Simulation summary

a Si dangling bond (backed by three O) with added H near the interface of SiO2 on Si0.75Ge0.25(001) strained to Si, 3.6 Å into the amorphous SiO2 from interface 2 / HISS (remark: one site in one model; shallow levels aren't counted; a lower structure may be missing) / charge state stable throughout the band gap of Si0.75Ge0.25: 0.00 e